DFT results

With ωB97M-V//ωB97X-D3(BJ), we obtain for loss of neutral OH from GeH2(OH)⁻ to form GeH2⁻ in the gas phase (remark: not checked against measurements) a dissociation energy at 0 K of 3.78 eV.